Calculated properties

## YNiIr2Si2 (Imma)
r2SCAN results
N(EF) including spin-orbit coupling: 0.31 per eV per atom
cohesive energy with SOC: 6.08 eV atom⁻¹

## Y5In2Ga2 (Cmce)
r2SCAN results
gallium 4s occupation number per atom: 1.1
centroid of the occupied Ga 4s PDOS (EF = 0): -6.24 eV
gallium 4p occupation number per atom: 2.6
centroid of the occupied Ga 4p PDOS (EF = 0): -1.63 eV